HgCd2SeTe2 (space group I-4m2)
functional: PET-OMAD-S (machine-learned potential)
energy of formation: -0.34 eV per atom

Al2GaP3 (space group I-4m2)
functional: MS2
remark: doubtful: it includes the strain energy of another functional's geometry
energy of formation: -0.65 eV per atom

Al2CuRu (space group P4/mmm)
functional: PET-OMat-S (machine-learned potential)
energy of formation: -0.52 eV per atom

MoWC (space group Pmn21)
functional: DFT-PBEsol
energy of formation: -0.16 eV per atom

Zr3WN4 (space group Pm-3m)
functional: LAK
remark: doubtful: it includes the strain energy of another functional's geometry
energy of formation: -1.26 eV per atom

In2PAs (space group P-4m2)
functional: PBE+D3
energy of formation: -0.26 eV per atom

Nb3HfC4 (space group Pm-3m)
functional: PET-OMAD-S (machine-learned potential)
energy of formation: -0.74 eV per atom

shandite-type Sn2Ni3S2 (space group R-3m)
functional: PW91
energy of formation: -0.37 eV per atom

AlPbGeH (space group P3m1)
functional: revPBE
energy of formation: 0.17 eV per atom

GaInScN3 (space group P3m1)
functional: DFT-PBE
remark: doubtful: it includes the strain energy of another functional's geometry
energy of formation: -0.48 eV per atom

Al2GaP2As (space group I-4m2)
functional: DFT-PBE
energy of formation: -0.50 eV per atom

CaPtO2 (space group R-3m)
functional: DFT-PBE
remark: doubtful: it includes the strain energy of another functional's geometry
energy of formation: -1.43 eV per atom

half-Heusler SnPdHf
functional: PET-OMAD-S (machine-learned potential)
energy of formation: -0.76 eV per atom

WTa3C2 (space group P3m1)
functional: PET-MAD-S 1.6 (machine-learned potential)
energy of formation: -0.56 eV per atom

Ti2MoHfN4 (space group P4mm)
functional: r2SCAN+SOC
remark: doubtful: it includes the strain energy of another functional's geometry
energy of formation: -1.47 eV per atom

Mo2TaTi (space group Fm-3m)
functional: DFT-PBEsol
energy of formation: -0.12 eV per atom

HfWN2 (space group P-6m2)
functional: DFT-PBEsol
energy of formation: -1.05 eV per atom

TaGe (space group P63/mmc)
functional: DFT (LDA)
energy of formation: 0.38 eV per atom

AlCo2W (space group P4/mmm)
functional: DFT-r2SCAN
energy of formation: -0.19 eV per atom

MoSiC2 (space group P-4m2)
functional: DFT (LDA)
remark: doubtful: it includes the strain energy of another functional's geometry
energy of formation: 0.42 eV per atom

elpasolite caesium sodium bismuth chloride
functional: WC
remark: doubtful: it includes the strain energy of another functional's geometry
energy of formation: -1.66 eV per atom

Y2ScAlN4 (space group R-3m)
functional: PET-OMAD-S (machine-learned potential)
energy of formation: -1.67 eV per atom

NbTa2N3 (space group P-62m)
functional: DFT-PBEsol
energy of formation: -1.34 eV per atom

Ca3PCl3 (space group Pm-3m)
functional: DFT (LDA)
energy of formation: -2.21 eV per atom